| Crystal | Space group | System | Theory | Remark | Result |
|---|---|---|---|---|---|
| Sr2Cu2SSeF2 | P4mm, No. 99 | - | r2SCAN meta-GGA | - | lattice constant a 3.991 angstrom; c 8.773 angstrom; density 5.365 g cm⁻³; average nearest-neighbour interatomic distance 2.444 angstrom |
| Sr2MgSb2 | Cmc2_1, No. 36 | -2.4% axial strain in the [001] direction | AM05 | - | E_strain 1.387 meV per atom; uniaxial normal stress (compression negative) -0.505 GPa |
| NaLiCdO2 | P3m1, No. 156 | biaxially strained by -1.5% in the (11-20) plane | DFT (PBEsol) | doubtful | mean high-frequency relative permittivity 4.474; mean long-wavelength refractive index 2.115 |
| CoSi2Al6 | P-62m, No. 189 | with the lattice vectors of CoGa2Al6 | BEEF-vdW | - | mean density of states in a window of roughly ±0.2 eV centred on E_F 0.359 states/eV per atom |
| Sc2AlN3 | I4/mmm, No. 139 | +2.25% axial strain in the [001] direction | BLYP | - | calculated bandgap energy 0.45 eV |
| Ta6CuSn | Pm-3, No. 200 | - | r2SCAN meta-GGA | - | E_form 0.08 eV/atom |
| GaO | Immm, No. 71 | at 2 GPa | r2SCAN meta-GGA | - | lattice constant a 3.270 angstrom; b lattice parameter 3.950 angstrom; c 8.188 angstrom; density 5.382 g cm⁻³; average nearest-neighbour interatomic distance 1.947 angstrom; min. O–1NN distance 1.947 angstrom |
| TiSi3C4 | P3m1, No. 156 | - | GFN1-xTB (tight binding) | - | elastic stiffness constant C13 97.51 GPa; elastic stiffness constant C33 337.0 GPa; elastic stiffness constant C44 61.66 GPa; isotropic Poisson ratio (VRH) 0.292; polycrystalline longitudinal sound velocity 9.698 km/s; isotropic aggregate V_S 5.256 km/s |
| Pt3STeSe4 | P1, No. 1 | - | rVV10 | - | E_form -0.36 eV/atom |
| TiCrNiAl | F-43m, No. 216 | -2.4% axial strain in the [001] direction | HSE06 hybrid DFT | - | net magnetization 1.25 Bohr magnetons per atom |
| GaAl3NAs3 | R3m, No. 160 | - | vdW-DF-cx | - | mean density of states in a window of roughly ±0.2 eV centred on E_F 0.070 states/eV per atom |
| Ag3PS4 | I-42m, No. 121 | - | r2SCAN meta-GGA | - | density 4.617 g cm⁻³; average nearest-neighbour interatomic distance 2.248 angstrom; lattice constant a 5.667 angstrom; c 10.81 angstrom; average nearest-neighbor distance at the 4-coordinate P site 2.063 angstrom |
| Mg2HgZn2Te5 | R3m, No. 160 | sheared by +4.5% between the [0001] and [11-20] axes | HSE06 hybrid DFT | - | frequency of the lowest Γ-point optical mode (negative values denote imaginary frequencies) 18.31 1/cm |
| Cd2Pb2ZnSe5 | R3m, No. 160 | with the lattice vectors of Cd2Hg2ZnSe5 | r2SCAN meta-GGA | without LO-TO splitting | highest-frequency Γ mode without LO–TO splitting 245 1/cm |
| MgHg2ZnTe4 | P-4m2, No. 115 | - | DFT (PBEsol) | - | E_form -0.37 eV/atom |
| Cr3Si-type Nb3Rh | - | - | PET-OMAD-S (machine-learned potential) | - | E_form -0.27 eV/atom |